We ran PBE+D3(BJ) on 2H-tungsten diselenide and found that its electron effective mass is 0.45 m_e. When KMoTl2F6 [Fm-3m] is calculated with GGA-PBE, the electron effective mass is 0.53 m_e. We ran GGA-PBEsol on tetragonal ZnCd$_2$SSe$_2$ [No. 119] and found that its electron effective mass is 0.07 m_e. When tetragonal lithium gallate [No. 123] (+1.6% uniaxial strain along [001], other dimensions held) is calculated with PW91, the electron effective mass is 0.19 m_e. When MgCd2SnO4 [Amm2] is calculated with PBE+D3(BJ), the electron effective mass is 0.35 m_e. When tetragonal AlScLu$_2$O$_6$ [No. 87] (at 16 GPa) is calculated with r²SCAN, the electron effective mass is 0.82 m_e. When trigonal strontium cerate [No. 156] (-3% biaxial strain in the (0001) plane) is calculated with PBEsol+U (remark: doubtful), the electron effective mass is 6.21 m_e. We ran PBE+D3(BJ) on In3SbS2Se4 [Cm] (+0.5% uniaxial strain along [100]) (remark: doubtful) and found that its electron effective mass is 0.13 m_e.